{"compound": "Ti3GaAl2", "space_group": "Cmmm", "method": "hybrid DFT (HSE06)", "ΔHf [eV atom⁻¹]": -0.48}
{"compound": "Pb₃MgSe₄", "space_group": "R3̄m", "method": "DFT (LDA)", "remark": "doubtful: it includes the strain energy of another functional's geometry", "ΔHf [eV atom⁻¹]": -0.75}
{"compound": "MgY₂SnO₆", "space_group": "R3̄", "method": "DFT (r2SCAN)", "ΔHf [eV atom⁻¹]": -3.04}
{"compound": "InVSe₂", "space_group": "P6̄m2", "method": "SCAN", "remark": "doubtful: it includes the strain energy of another functional's geometry", "ΔHf [eV atom⁻¹]": -0.63}
{"compound": "PdMn₃B₂", "space_group": "Fmm2", "method": "DFT-PBEsol", "ΔHf [eV atom⁻¹]": -0.21}
{"compound": "Ga5P3Se3", "space_group": "Pmm2", "method": "DFT (LDA)", "ΔHf [eV atom⁻¹]": -0.46}
{"compound": "Ti2Nb2Ru", "space_group": "R-3m", "method": "WC", "ΔHf [eV atom⁻¹]": -0.21}
{"compound": "CsGeAs", "space_group": "P3m1", "method": "PET-OMat-S (machine-learned potential)", "ΔHf [eV atom⁻¹]": -0.26}
{"compound": "Bi₂Te₂Se", "space_group": "Immm", "method": "DFT (r2SCAN)", "ΔHf [eV atom⁻¹]": -0.24, "expt.": "Bi2Te2Se (R-3m): formation enthalpy = -112 kJ/mol, or -0.232 eV/atom"}
{"compound": "TiIrRuSn", "space_group": "I4̄m2", "method": "DFT-PBEsol", "ΔHf [eV atom⁻¹]": -0.56}
{"compound": "CaYAgSe₃", "space_group": "Cmcm", "method": "DFT-PBEsol", "ΔHf [eV atom⁻¹]": -1.47}
{"compound": "Sr₂CoAuN", "space_group": "P4/mmm", "method": "PET-OMat-S (machine-learned potential)", "ΔHf [eV atom⁻¹]": -0.62}
{"compound": "BaNi3", "space_group": "R-3m", "method": "DFT-PBEsol", "ΔHf [eV atom⁻¹]": 0.00}
{"compound": "In₂GaBSb₂P₂", "space_group": "Pmm2", "method": "r²SCAN-L", "remark": "doubtful: it includes the strain energy of another functional's geometry", "ΔHf [eV atom⁻¹]": 0.01}
{"compound": "MgCd₂S₂Se", "space_group": "I4̄m2", "method": "PET-OMAD-S (machine-learned potential)", "ΔHf [eV atom⁻¹]": -0.87}
{"compound": "Ti₄InGa", "space_group": "C2/m", "method": "MACE-MPA-0 (machine-learned potential)", "ΔHf [eV atom⁻¹]": -0.24}
{"compound": "TaAuAl", "space_group": "P4/nmm", "method": "BLYP", "remark": "doubtful: it includes the strain energy of another functional's geometry", "ΔHf [eV atom⁻¹]": -0.26}
{"compound": "Sr₂CN₂BrI", "space_group": "Cm", "method": "MACE-MPA-0 (machine-learned potential)", "ΔHf [eV atom⁻¹]": -1.45}
{"compound": "IrPtCuAl", "space_group": "F4̄3m", "method": "WC", "ΔHf [eV atom⁻¹]": -0.51}
{"compound": "YCo₂SiAs", "space_group": "I4mm", "method": "DFT (r2SCAN)", "ΔHf [eV atom⁻¹]": -0.79}
{"compound": "LaPdP", "space_group": "P-6m2", "method": "RPA@r²SCAN", "ΔHf [eV atom⁻¹]": -1.34}
{"compound": "Ba₄Sr₂ZrO₈", "space_group": "I4/mmm", "method": "SevenNet-0 (machine-learned potential)", "ΔHf [eV atom⁻¹]": -2.78}
{"compound": "Sc₂TeSe", "space_group": "P6̄m2", "method": "RPA@r²SCAN", "ΔHf [eV atom⁻¹]": -1.49}
{"compound": "Y3NiAl3Ge2", "space_group": "P-62m", "method": "hybrid DFT (HSE06)", "remark": "doubtful: it includes the strain energy of another functional's geometry", "ΔHf [eV atom⁻¹]": -0.84}
{"compound": "Ti₃Co₂Ir₃", "space_group": "P6̄2m", "method": "hybrid DFT (HSE06)", "ΔHf [eV atom⁻¹]": -0.47}
{"compound": "Ga₂Al₂PSb₃", "space_group": "Amm2", "method": "PET-OMat-S (machine-learned potential)", "ΔHf [eV atom⁻¹]": -0.19}
{"compound": "SrCa2In2As4", "space_group": "C2/m", "method": "DFT (r2SCAN)", "ΔHf [eV atom⁻¹]": -0.99}
{"compound": "W₃TaN₄", "space_group": "Pm", "method": "AM05", "remark": "doubtful: it includes the strain energy of another functional's geometry", "ΔHf [eV atom⁻¹]": -0.45}
{"compound": "Pd₃TeS₃Se₂", "space_group": "Cm", "method": "DFT-PBEsol", "ΔHf [eV atom⁻¹]": -0.31}
{"compound": "AuSn₂", "space_group": "Fm3̄m", "method": "hybrid DFT (HSE06)", "ΔHf [eV atom⁻¹]": -0.05, "expt.": "AuSn2 (ε, Pbca): formation enthalpy = -42.43 kJ/mol (273 K)"}
{"compound": "ZnPb₃S₄", "space_group": "C2/m", "method": "DFT (r2SCAN)", "remark": "doubtful: it relaxed to a cell whose proportions differ from the given one's by over 8%", "ΔHf [eV atom⁻¹]": -0.65}
{"compound": "Sc₃AlGeO₈", "space_group": "Cm", "method": "r²SCAN+rVV10", "ΔHf [eV atom⁻¹]": -3.20}